compound	system	theory	remark	oxygen-17 quadrupolar coupling C_Q [MHz]	quadrupolar asymmetry parameter ηQ
amorphous InGaZnO4 (cooled at 3 K/ps)	O atom (bonded to 1 In, 1 Ga and 2 Zn at 1.91 to 2.33 Å), defect-free, quenched sample 1	r²SCAN	such values missed their lab check; a learned potential made the glass	3.67	0.68